amorphous In-Ga-O (In:Ga = 1:5) containing one interstitial O2 molecule, at a site beside a void where it rests at charge 0 as a triplet O2 molecule, with O bonded to no metal, and O bonded to no metal by HSE06 (relaxed in HSE06) (remark: a learned potential made the glass; not checked against measurements, and a related check on crystals missed; one site in one model) → (−1/0) level's depth below the conduction band minimum 1.10 eV
CH3N(CH)CH2CN(CH3)CH3* → CH3N(CH)CH2CN(CH2)CH3* + H* on Co(0001) by optB88-vdW//rev-vdW-DF2 (remark: not checked against measurements) → ΔE of reaction with adsorbates at infinite separation 0.13 eV